Simulation summary

* monoclinic Ir$_{3}$Ni$_{7}$ (100) surface (C2/m), d$_{slab}$ = 12.6 Å: GGA-PBEsol surface energy γ 3.10 J/m2
* tetragonal CaCu$_{8}$As$_{4}$ (101) surface (I4/m), d$_{slab}$ = 7.1 Å: LDA (remark: doubtful: it includes the strain energy of another functional's geometry) surface energy γ 1.17 J/m2
* tetragonal Sc$_{2}$NiAl (110) surface (P4/mmm), d$_{slab}$ = 9.1 Å: HSEsol (remark: doubtful: it includes the strain energy of another functional's geometry) surface energy γ 1.54 J/m2
* orthorhombic La$_{3}$AuAg$_{3}$ (010) surface (Imm2), d$_{slab}$ = 9.4 Å: GGA-PBEsol surface energy γ 1.06 J/m2
* tetragonal MnCo$_{3}$Al$_{4}$ (110) surface (P4/mmm), d$_{slab}$ = 4.0 Å: HSE (remark: doubtful: it includes the strain energy of another functional's geometry) surface energy γ 1.61 J/m2
* orthorhombic CoSe$_{2}$ (010) surface (Pnnm), d$_{slab}$ = 17.2 Å: r²SCAN surface energy γ 0.36 J/m2
* monoclinic SrSeO$_{3}$ (100) surface (P2$_{1}$/m), d$_{slab}$ = 16.9 Å: MACE-MPA-0 (machine-learned potential) surface energy γ 0.62 J/m2
* orthorhombic In$_{3}$GaAlSb$_{5}$ (100) surface (Imm2), d$_{slab}$ = 4.5 Å: HSE surface energy γ 0.39 J/m2
* hexagonal FeNiGe (11$\bar{2}$0) surface (P6$_{3}$/mmc), d$_{slab}$ = 8.0 Å: GGA-PBEsol (remark: not the ground state) surface energy γ 1.60 J/m2
* Ir2Si (Pnma), (010) surface, 8.0 Å film: HSE (remark: doubtful: it includes the strain energy of another functional's geometry) surface energy γ 2.62 J/m2
* tetragonal LaNi$_{4}$In$_{6}$ (001) surface (I$\bar{4}$2m), d$_{slab}$ = 4.7 Å: HISS (remark: doubtful: it includes the strain energy of another functional's geometry) surface energy γ 1.24 J/m2
* tetragonal SnHg$_{3}$Se$_{4}$ (100) surface (I$\bar{4}$2m), d$_{slab}$ = 12.5 Å: r2SCAN+D3(BJ)-ATM+SOC (remark: doubtful: it includes the strain energy of another functional's geometry) surface energy γ 0.26 J/m2
* tetragonal ZrAgAl (100) surface (I4mm), d$_{slab}$ = 10.6 Å: r2SCAN+SOC surface energy γ 1.82 J/m2
* tetragonal Y$_{5}$SnS$_{4}$ (110) surface (I4/m), d$_{slab}$ = 12.5 Å: MACE-MPA-0 (machine-learned potential) surface energy γ 0.82 J/m2
* orthorhombic ScPd (010) surface (Cmcm), d$_{slab}$ = 9.8 Å: HSEsol (remark: doubtful: it includes the strain energy of another functional's geometry) surface energy γ 1.24 J/m2
* monoclinic InAlTe$_{3}$ (010) surface (Cc), d$_{slab}$ = 12.9 Å: r²SCAN surface energy γ 0.33 J/m2